First-principles data

Calculations on gaseous IrH(PF3)3⁺ (doublet, cation of: hydridotris(trifluorophosphine)iridium) with ωB97X-D3(BJ) yield a Hirshfeld spin population on each trifluorophosphine ligand of 0.01.